Simulation summary

Ru$_{2}$Ir$_{2}$Co in R3m, rhombohedral was studied in PBEsol+DMFT, where its max. long-lived d moment (PM state) equals 0.604 μ_B and its largest instantaneous d-shell moment m$_{inst}$ equals 1.585 μ_B.
Within PBEsol+DMFT, HfFe$_{2}$Al in Fm-3m, cubic (+1% uniaxial strain along [110]) is found to have a max. long-lived d moment (PM state) of 0.461 μ_B, a largest instantaneous d-shell moment m$_{inst}$ of 1.721 μ_B and a m*/m$_{band}$ of 1.570.
Within PBEsol+DMFT, Ti$_{3}$VS$_{3}$Se$_{5}$ in P3m1, trigonal is found to have a max. long-lived d moment (PM state) of 0.640 μ_B, a largest instantaneous d-shell moment m$_{inst}$ of 1.864 μ_B and a m*/m$_{band}$ of 1.571.
Within PBEsol+DMFT, NiPtSi$_{2}$ in Pmn2$_{1}$, orthorhombic is found to have a max. long-lived d moment (PM state) of 0.037 μ_B, a largest instantaneous d-shell moment m$_{inst}$ of 0.981 μ_B and a m*/m$_{band}$ of 1.082.
Within PBEsol+DMFT, GdCo$_{2}$Ge$_{2}$ in I4/mmm, tetragonal (remark: not the ground state) is found to have a max. long-lived d moment (PM state) of 0.204 μ_B, a largest instantaneous d-shell moment m$_{inst}$ of 1.413 μ_B and a m*/m$_{band}$ of 1.329.
Within PBEsol+DMFT, Cr$_{5}$Si in P-3m1, trigonal is found to have a max. long-lived d moment (PM state) of 0.406 μ_B, a largest instantaneous d-shell moment m$_{inst}$ of 2.007 μ_B and a m*/m$_{band}$ of 1.357.
Within PBEsol+DMFT, YNi$_{2}$B$_{2}$ in Fddd, orthorhombic (-2% uniaxial strain along [001]) is found to have a max. long-lived d moment (PM state) of 0.007 μ_B, a largest instantaneous d-shell moment m$_{inst}$ of 1.066 μ_B and a m*/m$_{band}$ of 1.094.
Within PBEsol+DMFT, Fe$_{2}$CoNiGe$_{8}$ in Immm, orthorhombic is found to have a max. long-lived d moment (PM state) of 0.471 μ_B, a largest instantaneous d-shell moment m$_{inst}$ of 1.687 μ_B and a m*/m$_{band}$ of 1.559.
Within PBEsol+DMFT, Co$_{2}$NiIr$_{2}$Al$_{5}$ in P1, triclinic (P1 order) is found to have a max. long-lived d moment (PM state) of 0.283 μ_B, a largest instantaneous d-shell moment m$_{inst}$ of 1.350 μ_B and a m*/m$_{band}$ of 1.333.
NbFe$_{6}$Ir in P4/mmm, tetragonal was studied in PBEsol+DMFT, where its max. long-lived d moment (PM state) equals 2.098 μ_B and its largest instantaneous d-shell moment m$_{inst}$ equals 2.521 μ_B.
Within PBEsol+DMFT, Cr$_{2}$AsTe$_{6}$ in P-31m, trigonal is found to have a max. long-lived d moment (PM state) of 2.993 μ_B and a largest instantaneous d-shell moment m$_{inst}$ of 3.291 μ_B.
TiSeSN3Cl2 in P-1 was studied in PBEsol+DMFT, where its max. long-lived d moment (PM state) equals 0.068 μ_B, its largest instantaneous d-shell moment m$_{inst}$ equals 1.319 μ_B and its m*/m$_{band}$ equals 1.035.